rhombohedral ZrHfNO (R3m) by PBE => formation energy per atom -2.1 eV atom⁻¹
TaWC2 (C2/m), +1.5% shear strain between [001] and [010] by PBEsol => electronic density of states near the Fermi level (within about 0.4 eV) 0.386 states/eV per atom, elastic strain energy 0.691 meV/atom, shear stress τ 1.721 GPa
trigonal SnVS₄ (P3m1) by PBE+D3(BJ) => theoretical energy band gap 0.0 eV
rhombohedral CdPbS₂ (R3m) by LDA => density ρ 5.658 g/cm³, mean nearest-neighbour distance 2.566 Å, length of lattice vector a 4.114 Å, c-axis lattice parameter 23.05 Å, mean first-shell distance ⟨R⟩ for the S site 2.602 Å
ScInAl2As4 (P3m1), +1.5% biaxial strain in the (0001) plane by PET-OMAD-S (machine-learned potential) => cell volume per atom 26 Å3/atom
rhombohedral Al₂BiGa₅O₁₂ (R3) by HSE06@PBE => theoretical energy band gap 3.3 eV
orthorhombic ordered Sn₀.₂₅Ge₀.₂₅Si₀.₅O₂ (Imm2), under biaxial strain of +2% in the (010) plane by LDA => reciprocal of the direction-averaged inverse hole effective mass 1.293 m_e
cubic ordered Ga₀.₂₅Al₀.₇₅N (P4̄3m), at 12 gigapascals by PBEsol => static k value 8